{"compound": "Ca3Al3SbSi2O14(10-10) surface", "space_group": "No. 150", "method": "r²SCAN", "IP [eV]": 6.7}
{"compound": "inverse spinel Zn2SnO4(101) surface", "space_group": "No. 74", "method": "r²SCAN", "IP [eV]": 5.1, "experiment": "Zn2SnO4 (Fd-3m): ionisation energy = 7.94 eV"}
{"compound": "Ba2SiS4(001) surface", "space_group": "No. 62", "method": "r²SCAN+rVV10", "IP [eV]": 4.7}
{"compound": "Ag2HgGeSe2S2(100) surface", "space_group": "No. 5", "method": "r²SCAN", "IP [eV]": 5.2}
{"compound": "olivine-type CaYGaO4(121) surface", "space_group": "No. 62", "method": "r²SCAN", "IP [eV]": 5.9}
{"compound": "Mg2ZrO4(110) surface", "space_group": "No. 74", "method": "r²SCAN", "IP [eV]": 5.8}
{"compound": "PbTiO3(100) surface", "space_group": "No. 38", "method": "r²SCAN+rVV10", "IP [eV]": 5.7, "experiment": "PbTiO3 (P4mm): ionisation energy = 6.9 eV (valence band maximum relative to vacuum)"}
{"compound": "InAl2Sb3(010) surface", "space_group": "No. 9", "method": "r²SCAN+rVV10", "IP [eV]": 5.0}
{"compound": "LaHSiO3(10-10) surface", "space_group": "No. 190", "method": "r²SCAN", "IP [eV]": 5.2}
{"compound": "Pb4TiO10(112) surface", "space_group": "No. 2", "method": "r²SCAN", "IP [eV]": 7.3}
{"compound": "HfSnS3(001) surface", "space_group": "No. 62", "method": "r²SCAN+rVV10", "IP [eV]": 5.7}
{"compound": "Cs3Ca2Cl7", "space_group": "I4/mmm", "system": "(001) surface", "method": "r²SCAN+rVV10", "IP [eV]": 6.6}
{"compound": "Ruddlesden-Popper Ba2PbO4(001) surface", "space_group": "No. 139", "method": "r²SCAN+rVV10", "IP [eV]": 4.1}
{"compound": "Na2CdSnSe4(001) surface", "space_group": "No. 121", "method": "r²SCAN+rVV10", "IP [eV]": 3.6}
{"compound": "TiO(SO4)", "space_group": "No. 15", "system": "(010) facet", "method": "r²SCAN+rVV10", "IP [eV]": 8.3}
{"compound": "CaLa2PtO6", "space_group": "P21/c", "system": "(111) surface", "method": "r²SCAN+rVV10", "IP [eV]": 5.0}
{"compound": "ZrGeO3(0001) surface", "space_group": "No. 148", "method": "r²SCAN+rVV10", "IP [eV]": 5.9}
{"compound": "TiSi2O6(001) surface", "space_group": "No. 5", "method": "r²SCAN", "IP [eV]": 8.4}
{"compound": "In2Ga3As3S3(010) surface", "space_group": "No. 25", "method": "r²SCAN+rVV10", "IP [eV]": 6.0}
{"compound": "MgAl(HPO4)(PO4)·2H2O(001) surface", "space_group": "No. 4", "method": "r²SCAN+rVV10", "IP [eV]": 8.1}
{"compound": "Cd5OS4", "space_group": "I-4", "system": "(210) surface", "method": "r²SCAN+rVV10", "IP [eV]": 6.2}
{"compound": "Rb2AgErCl6(110) surface", "space_group": "No. 225", "method": "r²SCAN+rVV10", "remark": "4f levels left out", "IP [eV]": 6.7}
{"compound": "kotoite-type Mg3(BO3)2(011) surface", "method": "r²SCAN", "IP [eV]": 6.6}
{"compound": "Mg2CdTeSe2(11-20) surface", "space_group": "No. 156", "method": "r²SCAN+rVV10", "IP [eV]": 5.7}